Simulation summary

Formula & Space group & Functional & Result \\
\hline
cubic MgInF6 (magnesium indium fluoride) & No. 225 & r²SCAN & incompressibility 73 GPa \\
rhombohedral Hf12ZrN7 (hafnium zirconium nitride) & No. 148 & r²SCAN & calculated band gap 0.00 eV \\